First-principles data

At the r²SCAN+rVV10 level, the removal of one surface atom as GeO(g) on Ge(110), with one H on each top Ge atom, after adsorbing 8.8 O per nm² (1.36 nm² cell) (remark: not checked against measurements; an upper bound) shows a lowest removal energy found among the sites, with any ligands supplied by the surface of 4.34 eV.

At the rev-vdW-DF2//r²SCAN+rVV10 level, the removal of one surface atom as SiCl(g) on initially clean Si(111)-(2×2) adatom–rest-atom surface after adsorption of 2.6 Cl atoms per nm² (cell area 1.53 nm²) (remark: not checked against measurements; a rebuilt layer, which a real surface needn't reach; an upper bound) shows a lowest removal energy found among the sites, with any ligands supplied by the surface of 4.58 eV.